{"compound": "gaseous Nb(NEt2)", "system": "name: (diethylamido)niobium", "method": "r2SCAN-D4//ωB97X-D3(BJ)", "remark": "the triplet is spin-contaminated, so the true gap may differ much", "triplet–quintet electronic energy gap, E(triplet) − E(quintet) [eV]": 0.49}
{"compound": "gaseous RuHF", "system": "name: fluorohydridoruthenium", "method": "r2SCAN-D4//ωB97X-D3(BJ)", "remark": "a ground state's spin is unsure", "triplet–quintet electronic energy gap, E(triplet) − E(quintet) [eV]": 0.27}